Simulation summary

## triclinic H5As3O10 [P-1]
r²SCAN+rVV10 results
formation enthalpy: -1.20 eV/atom
measured: (As2O5)3(H2O)5 (phase not stated): formation enthalpy = -4248.4 kJ/mol (298 K)

## monoclinic Na3BN2 [P21/c]
r²SCAN results
formation enthalpy: -0.65 eV/atom

## cubic Sr3B2N4 [Pm-3m]
r²SCAN results
formation enthalpy: -1.28 eV/atom

## orthorhombic barium zirconium oxide (Ba2ZrO4) [Pbam]
r²SCAN results
formation enthalpy: -3.26 eV/atom

## tetragonal zinc beryllium selenide (ZnBeSe2) [P-4m2]
r²SCAN results
formation enthalpy: -0.87 eV/atom

## Fe3O2(BO3) ludwigite [Pbam]
r²SCAN+U results
formation enthalpy: -1.91 eV/atom

## CrB-type YGe
r²SCAN results
formation enthalpy: -0.98 eV/atom

## orthorhombic K2SiP2 [Ibam]
r²SCAN+rVV10 results
formation enthalpy: -0.61 eV/atom

## trigonal lead bismuth telluride (Pb2Bi2Te5) [P-3m1]
r²SCAN+rVV10 results
formation enthalpy: -0.30 eV/atom
measured: formation enthalpy = -225 kJ/mol

## hexagonal Y-Pt compound Y7Pt3 [P63mc]
r²SCAN results
formation enthalpy: -0.89 eV/atom

## Sr2HfZrO6 [Fm-3m]
r²SCAN results
formation enthalpy: -3.58 eV/atom

## hexagonal sodium zinc sulfide (Na6ZnS4) [P63mc]
r²SCAN results
formation enthalpy: -1.25 eV/atom

## triclinic nickel uranium oxide (NiU3O10) [P-1]
r²SCAN+U results
formation enthalpy: -2.90 eV/atom

## monoclinic lanthanum phosphide (LaP7) [P21/c]
r²SCAN results
formation enthalpy: -0.53 eV/atom

## monoclinic barium neodymium aluminum oxide (Ba2NdAlO5) [P21]
r²SCAN results
formation enthalpy: -3.25 eV/atom

## Cs4SrI6 [R-3c]
r²SCAN+rVV10 results
formation enthalpy: -1.85 eV/atom

## alpha-cristobalite GeO2 [P41212]
r²SCAN results
formation enthalpy: -1.75 eV/atom
measured: GeO2 (amorphous): formation enthalpy = -128.3 kcal/mol (298 K, glass)

## monoclinic MoO(P2O7) [C2/m]
r²SCAN+rVV10 results
formation enthalpy: -2.21 eV/atom

## Tm(OH)2Cl [P21/m]
r²SCAN+rVV10 results
formation enthalpy: -2.40 eV/atom

## monoclinic Bi2P4O13 [C2/c]
r²SCAN results
formation enthalpy: -2.15 eV/atom

## Ba4CoNbO8 [Cmmm]
r²SCAN+U results
formation enthalpy: -2.84 eV/atom

## V2O3(SeO4)2 [C2/c]
r²SCAN results
formation enthalpy: -1.43 eV/atom

## tetragonal erbium silver telluride (ErAgTe2) [P-421m]
r²SCAN+rVV10 results
formation enthalpy: -1.06 eV/atom

## cubic erbium cadmium sulfide (Er2CdS4) [Fd-3m]
r²SCAN results
formation enthalpy: -1.96 eV/atom